Formula & Symmetry & Theory & Interband ε2 (3 eV) & Interband ε2 (5 eV) \\
\hline
Au3Mg4Pt & P4/mmm & DFT-r2SCAN & 3.8 & 2.5 \\